Calculated properties

Within PBEsol+DMFT, the (001) surface of Ir2Ni (I4/mmm) (10.8 Å film) is found to have a largest lasting moment of a d shell in the paramagnet of 0.160 μB, a largest instantaneous moment of a d shell of 1.078 μB and a mass enhancement of the quasiparticles of 1.164.
Within DFT (PBEsol), a neutral Ge vacancy (site 1 of 3) in Sr2MgPd3Ge4 (P-4m2) (30-atom cell, from the pure elements) is found to have a formation energy of 1.33 eV.
A (001)-cut slab of Au3Cu2 (about 13 Å thick ({111} on the underlying tetragonal axes), with Zn for the outermost Au) was studied in hybrid DFT (HSE06), where its density of states within about 0.2 eV of the Fermi level equals 0.224 states/eV per atom.
The neutral lithium interstitial (Li_{i}) in trigonal GeSi3 (#157) (72-atom cell, Si-rich) was studied in DFT (PBEsol), where its formation energy equals 0.01 eV.
the rhombohedral BaRh2Zn (11-20) surface (#160) (4.4 Å film) was studied in DFT (r2SCAN), where its density of states within about 0.2 eV of the Fermi level equals 0.786 states/eV per atom.
Within LAK, orthorhombic CCrMo (#46) (remark: doubtful: it includes the strain energy of another functional's geometry) is found to have an energy of mixing from Cr2C and Mo2C in the I4/mcm structure of 67.15 meV/atom.
Within HISS, the cubic In3Sn (111) surface (#221) (10.8 Å film) (remark: doubtful: it includes the strain energy of another functional's geometry) is found to have a surface energy of 0.38 J/m2.
Within hybrid DFT (HSE06), Ag substituting for Mg in MgAl2O4 (Cmcm) (1 in 10) is found to have a calculated widest gap near the Fermi level of 3.894 eV, a calculated gap between filled and empty levels of 2.413 eV, a net spin moment of the cell of 1 μB and a largest spin moment on one atom of 0.500 μB.